1. the reaction Co(cyclo[C(CHCH3)CHCHCHCH])* → Co* + cyclo[C(CHCH3)CHCHCHCH]* on Al/Co-terminated CoAl(110): rev-vdW-DF2 (remark: the barrier may be far too high, as the path may not begin at the reactant's lowest pose) Co-C distance in the transition state (breaking bond) 2.36 Å, magnitude of the transition state's imaginary frequency (rigid slab) 126 cm-1, net Bader charge on the adsorbate in the transition state -1.08 e, zero-point correction to the forward barrier -0.04 eV